Simulation summary

B₃PAsSb (#8), uniaxial strain ε = -0.8% along [100] by HSE => calculated bandgap energy 1.34 eV
ZrVBi (#139), using the ZrVSb cell parameters by HSE => calculated bandgap energy 0.00 eV
Y₂Pt₃NiAl₂ (#156) by HSE => calculated bandgap energy 0.00 eV
CuIn₄AlSe₈ (#111) by HSE => calculated bandgap energy 1.33 eV